First-principles data

InAl₇N₈ (space group Cm, No. 8), Fe substitutional on Al (Fe_Al), ordered-alloy cell, site 2a, N coordination number 4, mean distance to these N atoms 1.91 Å, with elemental reference states as the atomic chemical potentials
functional: rev-vdW-DF2 with HSE06 band edges
remark: not checked against measurements
defect formation enthalpy with the Fermi energy at midgap: 3.86 eV
defect charge state q (E_F at midgap): 0.00 e

Si2ON2 (space group Cmc21), interstitial Mn, with the pure elements as reservoirs
functional: HSE06 hybrid DFT
remark: a lower state may be missing; a hybrid suits this metal reservoir poorly; not checked against measurements
defect formation enthalpy with the Fermi energy at midgap: 2.17 eV
defect charge state q (E_F at midgap): 2 e
energy of formation for net charge +2 with the electron chemical potential at the VBM: -4.42 eV
energy of formation for net charge +1 with the electron chemical potential at the VBM: -0.90 eV
energy of formation for net charge -1 with the electron chemical potential at the VBM: 8.65 eV
energy of formation for net charge -3 with the electron chemical potential at the VBM: 21.22 eV